Computed values

When an O atom (bonded to 1 In and 3 Zn; to 4 Zn without the defect; 3.24 Å from the defect) at interstitial H (charge -1; as a hydroxyl; nearest metals Zn at 2.4 Å, Zn at 2.4 Å, In at 2.6 Å, In at 2.7 Å and Zn at 2.7 Å) in amorphous In-Zn-O with In:Zn = 1:2 is calculated with HSE06 on r2SCAN geometries (remark: such values missed their lab check; a learned potential made the glass; it may ionize in a larger cell; metals trap two of the electrons, and in HSE06 such forms are almost never as stable as charge +1; includes a lasting rearrangement of the glass), the NQCC C_Q for ¹⁷O is -3.22 MHz. We ran r2SCAN on an O atom (bonded to 1 In and 3 Zn; 3.11 Å from the defect) at an O vacancy holding one H (charge +1; as H on metal; the missing O was bonded to 1 In, 1 Ga and 1 Zn; nearest metals Zn at 1.9 Å, In at 2.2 Å, In at 3.0 Å, Zn at 3.1 Å and Zn at 3.1 Å) in a-InGaZnO (In:Ga:Zn = 2:1:3) (remark: such values missed their lab check; a learned potential made the glass; includes a lasting rearrangement of the glass; the sign means little, as η is near 1) and found that its NQCC C_Q for ¹⁷O is 1.79 MHz and its EFG asymmetry parameter η is 0.99. When an O atom (bonded to 1 Ga and 2 Zn; to 1 Ga and 3 Zn without the defect; 2.80 Å from the defect) at an O vacancy holding one H (charge +1; as H on metal; the missing O was bonded to 4 Zn; nearest metals Zn at 1.7 Å, Zn at 2.0 Å, Zn at 2.2 Å, Zn at 2.7 Å and Zn at 3.2 Å) in amorphous Ga-Zn-O with Ga:Zn = 1:2 is calculated with LAK on r2SCAN geometries (remark: such values missed their lab check; a learned potential made the glass), the NQCC C_Q for ¹⁷O is 5.55 MHz. When an O atom (bonded to 3 Ga; 2.47 Å from the defect) at interstitial H (charge -1; as a hydroxyl; nearest metals Ga at 2.4 Å, Ga at 2.4 Å, Ga at 2.6 Å, Ga at 2.6 Å and Ga at 2.6 Å) in Ga$_2$O$_3$ with an amorphous structure is calculated with r2SCAN (remark: such values missed their lab check; a learned potential made the glass; metals trap two of the electrons; includes a lasting rearrangement of the glass), the NQCC C_Q for ¹⁷O is 6.44 MHz and the EFG asymmetry parameter η is 0.21. We ran HSE06 on r2SCAN geometries on an O atom (bonded to 2 In and 2 Zn; 3.17 Å from the defect) at an O vacancy holding one H (charge +1; as H on metal; the missing O was bonded to 1 In and 3 Zn; nearest metals Zn at 1.8 Å, Zn at 2.0 Å, In at 2.4 Å, Zn at 2.5 Å and Zn at 3.0 Å) in amorphous In-Zn-O with In:Zn = 1:3 (remark: such values missed their lab check; a learned potential made the glass) and found that its NQCC C_Q for ¹⁷O is -3.29 MHz. When an O atom (bonded to 1 In and 2 Ga; to 3 Ga without the defect; 2.73 Å from the defect) at an O vacancy holding one H (charge +1; as H on metal; the missing O was bonded to 1 In and 2 Ga; nearest metals Ga at 1.8 Å, In at 2.3 Å, Ga at 3.0 Å, Ga at 3.6 Å and Ga at 3.7 Å) in amorphous In-Ga-O with In:Ga = 1:5 is calculated with r2SCAN (remark: such values missed their lab check; a learned potential made the glass; includes a lasting rearrangement of the glass; the sign means little, as η is near 1), the NQCC C_Q for ¹⁷O is 5.74 MHz and the EFG asymmetry parameter η is 0.91. We ran r2SCAN with semicore states on an O atom (bonded to 1 In and 2 Ga at 1.86 to 2.09 Å) in amorphous In-Ga-O with In:Ga = 1:1 (quenched sample no. 8, free of defects) (remark: such values missed their lab check; a learned potential made the glass) and found that its NQCC C_Q for ¹⁷O is 5.82 MHz. When an O atom (bonded to 2 Ga and 2 Zn; 3.72 Å from the defect) at interstitial H (charge +1; as a hydroxyl; nearest metals Ga at 2.4 Å, Ga at 2.4 Å, Ga at 2.4 Å, Ga at 2.5 Å and Ga at 2.9 Å) in amorphous Ga-Zn-O with Ga:Zn = 5:1 is calculated with HSE06 on r2SCAN geometries (remark: such values missed their lab check; a learned potential made the glass), the NQCC C_Q for ¹⁷O is -3.01 MHz. When an O atom (bonded to 3 In at 2.03 to 2.16 Å) in amorphous In-Ga-O with In:Ga = 3:1 (quenched sample no. 6, free of defects) is calculated with LAK on r2SCAN geometries (remark: such values missed their lab check; a learned potential made the glass), the NQCC C_Q for ¹⁷O is 5.42 MHz. When an O atom (bonded to 1 In and 2 Ga at 1.84 to 2.26 Å) in a-InGaZnO (In:Ga:Zn = 1:2:1) (quenched sample no. 5, free of defects) is calculated with LAK on r2SCAN geometries (remark: such values missed their lab check; a learned potential made the glass), the NQCC C_Q for ¹⁷O is 5.59 MHz. We ran HSE06 on r2SCAN geometries on an O atom (bonded to 1 In, 2 Ga and 1 Zn; 3.94 Å from the defect) at interstitial H (charge -1; as a hydroxyl; nearest metals Ga at 2.3 Å, Ga at 2.5 Å, Ga at 2.5 Å, Ga at 2.6 Å and Ga at 2.7 Å) in a-InGaZnO (In:Ga:Zn = 1:4:1) (remark: such values missed their lab check; a learned potential made the glass; it may ionize in a larger cell; metals trap two of the electrons, and in HSE06 such forms are almost never as stable as charge +1) and found that its NQCC C_Q for ¹⁷O is -5.08 MHz. When an O atom (neighbours In at 2.11 Å (which has 5 O), In at 2.16 Å (5 O), In at 2.19 Å (6 O), In at 2.31 Å (6 O); 2.42 Å from the defect) at an O vacancy (charge 0; the missing O was bonded to 4 In; nearest metals In at 2.0 Å, In at 2.0 Å, In at 2.5 Å, In at 2.6 Å and In at 3.3 Å) in amorphous In-Zn-O with In:Zn = 2:1 is calculated with HSE06 on r2SCAN geometries (remark: such values missed their lab check; a learned potential made the glass; it may ionize in a larger cell; includes a lasting rearrangement of the glass; the sign means little, as η is near 1), the NQCC C_Q for ¹⁷O is -2.61 MHz and the EFG asymmetry parameter η is 0.87. When an O atom (bonded to 3 In and 1 Zn; 3.08 Å from the defect) at an O vacancy with one H 2.1 Å away (charge -1; as H on metal; the missing O was bonded to 1 In and 3 Zn; the metals nearest to the vacant site are Zn at 1.6 Å, Zn at 1.9 Å, In at 2.0 Å, Zn at 2.7 Å and Zn at 3.3 Å) in a-InGaZnO (In:Ga:Zn = 3:1:1) is calculated with LAK on r2SCAN geometries (remark: such values missed their lab check; a learned potential made the glass; it may ionize in a larger cell; metals trap two of the electrons, and in HSE06 such forms are almost never as stable as charge +1), the NQCC C_Q for ¹⁷O is -2.24 MHz. When an O atom (bonded to 1 Ga and 3 Zn at 1.88 to 2.03 Å) in amorphous Ga-Zn-O with Ga:Zn = 2:1 (quenched sample no. 4, free of defects) is calculated with LAK on r2SCAN geometries (remark: such values missed their lab check; a learned potential made the glass), the NQCC C_Q for ¹⁷O is 3.23 MHz. We ran r2SCAN with semicore states on an O atom (bonded to 4 In at 2.06 to 2.59 Å) in In$_2$O$_3$ with an amorphous structure (quenched sample no. 5, free of defects) (remark: such values missed their lab check; a learned potential made the glass) and found that its NQCC C_Q for ¹⁷O is -2.35 MHz. When an O atom (bonded to 3 In and 1 Ga at 2.09 to 2.23 Å) in a-InGaZnO (In:Ga:Zn = 5:1:6) (quenched sample no. 6, free of defects) is calculated with LAK on r2SCAN geometries (remark: such values missed their lab check; a learned potential made the glass), the NQCC C_Q for ¹⁷O is -2.06 MHz. When an O atom (bonded to 3 In and 1 Ga; to 2 In and 1 Ga without the defect; 3.03 Å from the defect) at interstitial H (charge -1; as a hydroxyl; nearest metals In at 2.5 Å, In at 2.7 Å, In at 2.8 Å, In at 3.2 Å and In at 3.3 Å) in a-InGaZnO (In:Ga:Zn = 4:1:1) is calculated with r2SCAN (remark: such values missed their lab check; a learned potential made the glass; metals trap two of the electrons, and in HSE06 such forms are almost never as stable as charge +1; includes a lasting rearrangement of the glass), the NQCC C_Q for ¹⁷O is -1.61 MHz and the EFG asymmetry parameter η is 0.21. We ran HSE06 on r2SCAN geometries on an O atom (bonded to 2 In and 1 Ga; 2.75 Å from the defect) at an O vacancy (charge 0; the missing O was bonded to 1 In and 2 Ga; nearest metals Ga at 1.8 Å, In at 1.8 Å, Ga at 2.8 Å, Ga at 3.3 Å and Zn at 3.3 Å) in a-InGaZnO (In:Ga:Zn = 1:3:2) (remark: such values missed their lab check; a learned potential made the glass) and found that its NQCC C_Q for ¹⁷O is 5.96 MHz. When an O atom (bonded to 2 In and 1 Ga; 3.84 Å from the defect) at interstitial H (charge -1; as a hydroxyl; nearest metals Ga at 2.5 Å, In at 2.7 Å, Ga at 3.1 Å, In at 3.2 Å and Ga at 3.2 Å) in amorphous In-Ga-O with In:Ga = 1:2 is calculated with HSE06 on r2SCAN geometries (remark: such values missed their lab check; a learned potential made the glass; the structure isn't a minimum in HSE06; metals trap two of the electrons, and in HSE06 such forms are almost never as stable as charge +1; includes a lasting rearrangement of the glass), the NQCC C_Q for ¹⁷O is 5.82 MHz. We ran r2SCAN on an O atom (neighbours Ga at 1.99 Å (which has 6 O), In at 2.22 Å (4 O), In at 2.23 Å (6 O), In at 2.36 Å (4 O); 2.64 Å from the defect) at interstitial H (charge -1; as H on metal; nearest metals In at 1.8 Å, In at 2.0 Å, Ga at 2.4 Å, Ga at 3.3 Å and Ga at 3.6 Å) in amorphous In-Ga-O with In:Ga = 2:1 (remark: such values missed their lab check; a learned potential made the glass; usually not the lowest form at this charge; the sign means little, as η is near 1) and found that its NQCC C_Q for ¹⁷O is -2.75 MHz and its EFG asymmetry parameter η is 0.97. We ran r2SCAN on an O atom (bonded to 1 Ga and 3 Zn; to 1 Ga and 2 Zn without the defect; 3.43 Å from the defect) at interstitial H (charge -1; as a hydroxyl; nearest metals Zn at 2.4 Å, Zn at 2.6 Å, Zn at 2.7 Å, Zn at 2.7 Å and Zn at 2.7 Å) in amorphous Ga-Zn-O with Ga:Zn = 1:5 (remark: such values missed their lab check; a learned potential made the glass; metals trap two of the electrons, and in HSE06 such forms are almost never as stable as charge +1; includes a lasting rearrangement of the glass) and found that its NQCC C_Q for ¹⁷O is -3.39 MHz and its EFG asymmetry parameter η is 0.37. We ran r2SCAN on an O atom (neighbours Zn at 1.93 Å (which has 4 O), In at 2.16 Å (6 O), In at 2.21 Å (5 O), In at 2.23 Å (5 O); 2.73 Å from the defect) at an O vacancy holding one H (charge +1; as H on metal; the missing O was bonded to 2 In and 2 Zn; nearest metals Zn at 1.9 Å, In at 2.1 Å, Zn at 2.6 Å, In at 3.0 Å and In at 3.6 Å) in amorphous In-Zn oxide (In:Zn = 1:1) (remark: such values missed their lab check; a learned potential made the glass) and found that its NQCC C_Q for ¹⁷O is -1.55 MHz and its EFG asymmetry parameter η is 0.67. When an O atom (bonded to 2 Ga and 2 Zn; 2.53 Å from the defect) at an O vacancy (charge +2; the missing O was bonded to 1 Ga and 2 Zn; nearest metals Zn at 1.8 Å, Ga at 2.4 Å, Zn at 2.5 Å, Zn at 2.7 Å and Ga at 2.8 Å) in amorphous In-Ga-Zn oxide (In:Ga:Zn = 1:3:6) is calculated with HSE06 on r2SCAN geometries (remark: such values missed their lab check; a learned potential made the glass; includes a lasting rearrangement of the glass), the NQCC C_Q for ¹⁷O is 2.54 MHz. We ran LAK on r2SCAN geometries on an O atom (bonded to 3 In and 1 Ga; 2.72 Å from the defect) at an O vacancy holding two H (charge 0; as two H on metals; the missing O was bonded to 2 Ga and 1 Zn; nearest metals Ga at 1.6 Å, Ga at 2.1 Å, Zn at 2.1 Å, Ga at 3.2 Å and In at 3.5 Å) in a-InGaZnO (In:Ga:Zn = 10:1:1) (remark: such values missed their lab check; a learned potential made the glass; includes a lasting rearrangement of the glass) and found that its NQCC C_Q for ¹⁷O is -1.60 MHz.